Computed values

wurtzite ZnO co-doped with Li (25% of cation sites) and Al (25% of cation sites), zero external stress, single Zn24Li12Al12O48 SQS cell, concerted ferroelectric switching via layered hexagonal geometry
functional: GGA-PBEsol
remark: not checked against measurements
activation barrier for ferroelectric switching: 58.1 meV per formula unit
energy of the switched state relative to the initial state, with the dopant sites unchanged: 2.1 meV per formula unit
ferroelectric polarization P_s along c, half of the total reversal 2P_s: 85.7 μC cm⁻²

polar orthorhombic (Pca21) HfO2 with Ce on 12.5% of the cation sites, (111) film at +2% biaxial strain, one quasi-random Hf28Ce4O64 cell, uniform polarization reversal with oxygen crossing the cation planes, through Pbcm
functional: HSE06 on r2SCAN+rVV10 geometries
remark: not checked against measurements
activation barrier for ferroelectric switching: 201.1 meV per formula unit

wurtzite AlN co-doped with Zn (12.5% of cation sites) and Sn (12.5% of cation sites), zero stress, single Al36Zn6Sn6N48 SQS, lowest-energy unconstrained switching path found, 48 f.u. reversed
functional: GGA-PBEsol
remark: not checked against measurements
activation barrier for ferroelectric switching: 84.3 meV per formula unit

ferroelectric orthorhombic (Pca2_1) HfO2 with 3.12% uncompensated oxygen vacancies (per O site), Hf32O62 supercell of a (111) film at +2% biaxial strain, uniform switching path through the tetragonal structure
functional: r2SCAN+rVV10
remark: not checked against measurements; the tetragonal structure is distorted
activation barrier for ferroelectric switching: 67.4 meV per formula unit
energy of the switched state relative to the initial state, with the dopant sites unchanged: 2.2 meV per formula unit
ferroelectric polarization P_s along c, half of the total reversal 2P_s: 49.9 μC cm⁻²
out-of-plane spontaneous polarisation: 28.5 μC cm⁻²

wurtzite AlN with Ca on 16.7% of the cation sites and Hf on 16.7% of the cation sites, (0001) film at -3% biaxial strain, one quasi-random Al32Ca8Hf8N48 cell, uniform polarization reversal through the layered hexagonal structure
functional: r2SCAN+rVV10
remark: not checked against measurements; the saddle didn't fully converge
activation barrier for ferroelectric switching: 469.5 meV per formula unit

polar orthorhombic (Pca21) HfO2 with Y on 6.25% of the cation sites and V on 6.25% of the cation sites, zero stress, single Hf28Y2V2O64 SQS, lowest-energy unconstrained switching path found, 32 f.u. reversed
functional: r2SCAN meta-GGA
remark: not checked against measurements; the saddle is unconfirmed
activation barrier for ferroelectric switching: 12.6 meV per formula unit

polar orthorhombic (Pca21) HfO2 with Mg on 6.25% of the cation sites and Nb on 12.5% of the cation sites, stress-free, one quasi-random Hf26Nb4Mg2O64 cell, uniform polarization reversal with oxygen crossing the cation planes, through Pbcm
functional: GGA-PBEsol
remark: not checked against measurements
activation barrier for ferroelectric switching: 160.1 meV per formula unit
energy of the switched state relative to the initial state, with the dopant sites unchanged: 4.5 meV per formula unit
ferroelectric polarization P_s along c, half of the total reversal 2P_s: 69.3 μC cm⁻²

orthorhombic Pca2_1 HfO2 with Y and Ti on 12.5% and 6.25% of the cation sites and compensating V_O on 3.12% of the O sites, zero stress, single Hf26Y4Ti2O62 SQS, lowest-energy unconstrained switching path found, 32 f.u. reversed
functional: GGA-PBEsol
remark: not checked against measurements; the polar phase is strongly distorted
activation barrier for ferroelectric switching: 49.6 meV per formula unit

In-substituted wurtzite GaN (16.7% cation-site substitution), 0% biaxially strained (0001) film, disorder represented by a single Ga40In8N48 SQS, concerted polarization flip through the flat-layered hexagonal structure
functional: GGA-PBEsol
remark: not checked against measurements
activation barrier for ferroelectric switching: 527.1 meV per formula unit
energy of the switched state relative to the initial state, with the dopant sites unchanged: 0.1 meV per formula unit
ferroelectric polarization P_s along c, half of the total reversal 2P_s: 128.6 μC cm⁻²

polar Pca2₁ phase of Hf0.5Zr0.5O2 with 12.5 cat.% Sc and compensating vacancies on 3.12% of O sites, (111) film with ε_xx = ε_yy = -2% in the film plane, one Hf14Zr14Sc4O62 SQS supercell, all polar units switched together via the tetragonal phase
functional: GGA-PBEsol
remark: not checked against measurements; the polar phase is strongly distorted
activation barrier for ferroelectric switching: 17.1 meV per formula unit
energy of the switched state relative to the initial state, with the dopant sites unchanged: 10.8 meV per formula unit
ferroelectric polarization P_s along c, half of the total reversal 2P_s: 41.5 μC cm⁻²

polar Pca2₁ phase of HfO2 with 6.25 cat.% Sr and compensating vacancies on 3.12% of O sites, (001) film with ε_xx = ε_yy = 0% in the film plane, one Hf30Sr2O62 SQS supercell, all polar units switched together via the tetragonal phase
functional: r2SCAN+rVV10
remark: not checked against measurements; the tetragonal structure is distorted
activation barrier for ferroelectric switching: 74.2 meV per formula unit
energy of the switched state relative to the initial state, with the dopant sites unchanged: 68.8 meV per formula unit
ferroelectric polarization P_s along c, half of the total reversal 2P_s: 41.0 μC cm⁻²

orthorhombic Pca2_1 HfO2 with Al and Gd on 6.25% and 6.25% of the cation sites and compensating V_O on 3.12% of the O sites, fully relaxed at zero stress, one Hf28Al2Gd2O62 special quasirandom structure, uniform switching path that exchanges the polar and spacer layers
functional: GGA-PBEsol
remark: not checked against measurements; the polar phase is strongly distorted
activation barrier for ferroelectric switching: 34.3 meV per formula unit
energy of the switched state relative to the initial state, with the dopant sites unchanged: 26.9 meV per formula unit
ferroelectric polarization P_s along c, half of the total reversal 2P_s: 34.0 μC cm⁻²

polar Pca2₁ phase of ZrO2 with 3.12 cat.% Be and compensating vacancies on 1.56% of O sites, (111) film biaxially strained by +2%, one Zr31BeO63 SQS, P reversal in 32 f.u., lowest path found, path unconstrained
functional: GGA-PBEsol
remark: not checked against measurements
activation barrier for ferroelectric switching: 13.3 meV per formula unit

Be-substituted wurtzite ZnO (25% cation-site substitution), (0001) film biaxially strained by 0%, one Zn36Be12O48 SQS, P reversal in 48 f.u., lowest path found, path unconstrained
functional: DFT-LDA
remark: not checked against measurements
activation barrier for ferroelectric switching: 54.3 meV per formula unit

polar orthorhombic (Pca21) ZrO2 with Sc on 12.5% of the cation sites and W on 6.25% of the cation sites, stress-free, single Zr26Sc4W2O64 special quasirandom structure, collective polarization reversal through the Pbcm intermediate with oxygen crossing the cation planes
functional: GGA-PBEsol
remark: not checked against measurements
activation barrier for ferroelectric switching: 145.6 meV per formula unit
energy of the switched state relative to the initial state, with the dopant sites unchanged: -0.6 meV per formula unit
ferroelectric polarization P_s along c, half of the total reversal 2P_s: 70.0 μC cm⁻²

wurtzite AlN co-doped with Li (2.08% of cation sites) and Hf (4.17% of cation sites), zero external stress, single Al45Hf2LiN48 SQS cell, concerted ferroelectric switching via layered hexagonal geometry
functional: DFT-LDA
remark: not checked against measurements
activation barrier for ferroelectric switching: 148.9 meV per formula unit
energy of the switched state relative to the initial state, with the dopant sites unchanged: -2.0 meV per formula unit
ferroelectric polarization P_s along c, half of the total reversal 2P_s: 132.1 μC cm⁻²

polar Pca2₁ phase of HfO2 with 6.25 cat.% Er and compensating vacancies on 1.56% of O sites, (111) film with ε_xx = ε_yy = +2% in the film plane, one Hf30Er2O63 SQS supercell, all polar units switched together via the tetragonal phase
functional: GGA-PBEsol
remark: not checked against measurements; the tetragonal structure is distorted
activation barrier for ferroelectric switching: 42.9 meV per formula unit
energy of the switched state relative to the initial state, with the dopant sites unchanged: 11.2 meV per formula unit
ferroelectric polarization P_s along c, half of the total reversal 2P_s: 44.6 μC cm⁻²

wurtzite AlN co-doped with Zn (16.7% of cation sites) and Zr (16.7% of cation sites), -1% biaxially strained (0001) film, disorder represented by a single Al32Zn8Zr8N48 SQS, concerted polarization flip through the flat-layered hexagonal structure
functional: r2SCAN meta-GGA
remark: not checked against measurements
activation barrier for ferroelectric switching: 379.6 meV per formula unit
energy of the switched state relative to the initial state, with the dopant sites unchanged: -7.9 meV per formula unit
ferroelectric polarization P_s along c, half of the total reversal 2P_s: 124.5 μC cm⁻²

polar Pca2₁ phase of HfO2 with 6.25 cat.% Y and compensating vacancies on 1.56% of O sites, (001) thin film, in-plane biaxial strain -2%, one Hf30Y2O63 quasirandom supercell, homogeneous ferroelectric switching along the Pbcm path in which O²⁻ penetrates the cation planes
functional: GGA-PBEsol
remark: not checked against measurements
activation barrier for ferroelectric switching: 142.9 meV per formula unit
energy of the switched state relative to the initial state, with the dopant sites unchanged: 2.4 meV per formula unit
ferroelectric polarization P_s along c, half of the total reversal 2P_s: 66.7 μC cm⁻²

polar orthorhombic (Pca21) Hf0.5Zr0.5O2 with Ca on 6.25% of the cation sites and compensating vacancies on 3.12% of the O sites, (001) film at 0% biaxial strain, one quasi-random Hf15Zr15Ca2O62 cell, uniform polarization reversal with oxygen crossing the cation planes, through Pbcm
functional: DFT-LDA
remark: not checked against measurements
activation barrier for ferroelectric switching: 143.8 meV per formula unit
energy of the switched state relative to the initial state, with the dopant sites unchanged: 1.0 meV per formula unit
ferroelectric polarization P_s along c, half of the total reversal 2P_s: 64.3 μC cm⁻²

wurtzite GaN co-doped with Ca (16.7% of cation sites) and Hf (16.7% of cation sites), 0% biaxially strained (0001) film, disorder represented by a single Ga32Ca8Hf8N48 SQS, concerted polarization flip through the flat-layered hexagonal structure
functional: DFT-LDA
remark: not checked against measurements
activation barrier for ferroelectric switching: 319.6 meV per formula unit
energy of the switched state relative to the initial state, with the dopant sites unchanged: -3.0 meV per formula unit
ferroelectric polarization P_s along c, half of the total reversal 2P_s: 116.4 μC cm⁻²

wurtzite AlN with Sr on 8.33% of the cation sites and Ti on 8.33% of the cation sites, stress-free, one quasi-random Al40Sr4Ti4N48 cell, lowest unconstrained path found for polarization reversal in 48 formula units
functional: r2SCAN+rVV10
remark: not checked against measurements
activation barrier for ferroelectric switching: 74.5 meV per formula unit

wurtzite Al0.75Sc0.25N alloyed with Hf at 4.17% of the metal sites and C at 4.17% of the non-metal sites, zero external stress, single Al34Sc12Hf2C2N46 SQS cell, concerted ferroelectric switching via layered hexagonal geometry
functional: HSE06 on r2SCAN+rVV10 geometries
remark: not checked against measurements
activation barrier for ferroelectric switching: 102.8 meV per formula unit

polar Pca2₁ phase of Hf0.5Zr0.5O2 with 12.5 cat.% Ga and compensating vacancies on 3.12% of O sites, (001) film biaxially strained by -2%, one Hf14Zr14Ga4O62 SQS, P reversal in 32 f.u., lowest path found, path unconstrained
functional: HSE06 on r2SCAN+rVV10 geometries
remark: not checked against measurements; may be too low
activation barrier for ferroelectric switching: 40.9 meV per formula unit

polar orthorhombic (Pca21) HfO2 with La on 6.25% of the cation sites and Ta on 6.25% of the cation sites, (001) thin film, in-plane biaxial strain -2%, one Hf28La2Ta2O64 quasirandom supercell, homogeneous ferroelectric switching along the Pbcm path in which O²⁻ penetrates the cation planes
functional: DFT-LDA
remark: not checked against measurements
activation barrier for ferroelectric switching: 136.1 meV per formula unit
energy of the switched state relative to the initial state, with the dopant sites unchanged: 0.2 meV per formula unit
ferroelectric polarization P_s along c, half of the total reversal 2P_s: 68.6 μC cm⁻²

wurtzite GaN co-doped with Ca (8.33% of cation sites) and Sn (8.33% of cation sites), zero external stress, single Ga40Ca4Sn4N48 SQS cell, concerted ferroelectric switching via layered hexagonal geometry
functional: HSE06 on r2SCAN+rVV10 geometries
remark: not checked against measurements
activation barrier for ferroelectric switching: 396.4 meV per formula unit

polar orthorhombic (Pca21) Hf0.5Zr0.5O2 with Ba on 3.12% of the cation sites and compensating vacancies on 1.56% of the O sites, (111) film at -1% biaxial strain, one quasi-random Zr16Hf15BaO63 cell, uniform polarization reversal with oxygen crossing the cation planes, through Pbcm
functional: HSE06 on r2SCAN+rVV10 geometries
remark: not checked against measurements
activation barrier for ferroelectric switching: 162.9 meV per formula unit

polar Pca2₁ phase of Hf0.5Zr0.5O2 with 12.5 cat.% Ce, (001) film biaxially strained by 0%, one Hf14Zr14Ce4O64 SQS, P reversal in 32 f.u., lowest path found, path unconstrained
functional: r2SCAN meta-GGA
remark: not checked against measurements
activation barrier for ferroelectric switching: 37.0 meV per formula unit

polar orthorhombic (Pca21) HfO2 with Mg on 6.25% of the cation sites and compensating vacancies on 3.12% of the O sites, (001) film at -2% biaxial strain, one quasi-random Hf30Mg2O62 cell, lowest unconstrained path found for polarization reversal in 32 formula units
functional: DFT-LDA
remark: not checked against measurements
activation barrier for ferroelectric switching: 29.5 meV per formula unit

wurtzite AlN with Ca on 16.7% of the cation sites and Ti on 16.7% of the cation sites, (0001) film at -2% biaxial strain, one quasi-random Al32Ca8Ti8N48 cell, uniform polarization reversal through the layered hexagonal structure
functional: DFT-LDA
remark: not checked against measurements
activation barrier for ferroelectric switching: 432.1 meV per formula unit
energy of the switched state relative to the initial state, with the dopant sites unchanged: -6.0 meV per formula unit
ferroelectric polarization P_s along c, half of the total reversal 2P_s: 130.2 μC cm⁻²

polar orthorhombic ZrO2 (space group Pca2_1) with 6.25% of the cations replaced by La and 3.12% of the anions replaced by F, zero stress, single Zr30La2O62F2 SQS, lowest-energy unconstrained switching path found, 32 f.u. reversed
functional: r2SCAN meta-GGA
remark: not checked against measurements; its saddle is one of uniform reversal
activation barrier for ferroelectric switching: 34.7 meV per formula unit

wurtzite Al0.75Sc0.25N with Zn on 4.17% of the cation sites and Hf on 4.17% of the cation sites, stress-free, one quasi-random Al32Sc12Hf2Zn2N48 cell, uniform polarization reversal through the layered hexagonal structure
functional: GGA-PBEsol
remark: not checked against measurements
activation barrier for ferroelectric switching: 69.0 meV per formula unit
energy of the switched state relative to the initial state, with the dopant sites unchanged: 9.0 meV per formula unit
ferroelectric polarization P_s along c, half of the total reversal 2P_s: 111.5 μC cm⁻²